First-principles data

PBEsol gives the Ti adatom on Al-terminated Cmmm Al2Ti(110) (no reconstruction, termination of lowest surface energy, lattice parameters a < b) (remark: not checked against measurements; its lowest form is Ti on Al's site plus Al adatom; uses lower magnetic states in which it wasn't relaxed; this ideal face wouldn't be stable in equilibrium) an effective formation energy (stoichiometric bulk reference, 300 °C) of 0.76 eV.
r2SCAN predicts that a vacant W site in W₅Si₃ (No. 140) (remark: this method missed its lab check on diffusion in compounds) has an effective defect formation energy in the stoichiometric compound at 300 °C of 0.50 eV.
PBEsol predicts that the Si vacancy on Si-terminated MnP-type NiSi(101) (top atoms shifted to the lowest form found in the cut's own cell) (remark: not checked against measurements; this form of the face wouldn't be stable in equilibrium) has an effective formation energy (stoichiometric bulk reference, 300 °C) of 0.69 eV.
r2SCAN predicts that V_Al–V_Lu complex in Al₂Lu (No. 227) (remark: this method missed its lab check on diffusion in compounds) has an effective defect formation energy in the stoichiometric compound at 300 °C of 3.36 eV.
PBEsol predicts that the Hf vacancy on the Hf/Si-terminated (110) surface of FeB-type HfSi (without surface reconstruction) (remark: not checked against measurements; another, rearranged cut of this plane is lower; this ideal face wouldn't be stable in equilibrium) has an effective formation energy (stoichiometric bulk reference, 300 °C) of -0.09 eV.
RPBE gives substitutional Os on the Al sublattice paired with a single Al vacancy in OsAl (No. 221) (remark: the same calculation in r2SCAN missed its lab check on diffusion in compounds; its lowest form is Os vacancy plus 2 × Os on Al's site; uses lower magnetic states in which it wasn't relaxed) an effective defect formation energy in the stoichiometric compound at 300 °C of 2.04 eV.
RPBE gives an Al interstitial in NiAl (No. 221) (remark: not checked against measurements; its lowest form is Al on Ni's site plus Ni interstitial) an effective defect formation energy in the stoichiometric compound at 300 °C of 5.00 eV and a complex binding energy (> 0 is attractive) for Al on Ni's site and Ni interstitial of 0.57 eV.
r2SCAN predicts that the Al-site vacancy at the Al/Au-terminated (101̄) facet of AuAl (P21/m) (most stable ideal bulk termination, β = 92° cell setting) (remark: not checked against measurements; a lower form of the defect may exist; may depend on the cell's size; this ideal face wouldn't be stable in equilibrium) has an effective formation energy (stoichiometric bulk reference, 300 °C) of 0.77 eV.
PBEsol gives an adsorbed Al atom on Al-terminated Ru₂Al₃(101) (Os₂Al₃ structure) (bulk-truncated surface, most stable termination) (remark: not checked against measurements; this ideal face wouldn't be stable in equilibrium; uses lower magnetic states in which it wasn't relaxed) an effective formation energy (stoichiometric bulk reference, 300 °C) of -0.25 eV.
RPBE predicts that a single vanadium atom adsorbed on the Si-terminated (101̄2) facet of VSi₂ in the C40 structure (bulk-truncated surface, most stable termination) (remark: not checked against measurements; uses lower magnetic states in which it wasn't relaxed; this ideal face wouldn't be stable in equilibrium) has an effective formation energy (stoichiometric bulk reference, 300 °C) of 1.18 eV.
PBEsol gives the Al adatom on Al-terminated θ-CuAl2(211) (ideal cut, lowest-energy termination) (remark: not checked against measurements; this ideal face wouldn't be stable in equilibrium) an effective formation energy (stoichiometric bulk reference, 300 °C) of 0.17 eV.
RPBE gives a surface Si vacancy on Si-terminated Ta₂Si(211) (CuAl₂ structure) (without surface reconstruction) (remark: not checked against measurements; its lowest form is Ta vacancy plus Ta on Si's site; another, rearranged cut of this plane is lower; this ideal face wouldn't be stable in equilibrium) an effective formation energy (stoichiometric bulk reference, 300 °C) of 1.18 eV.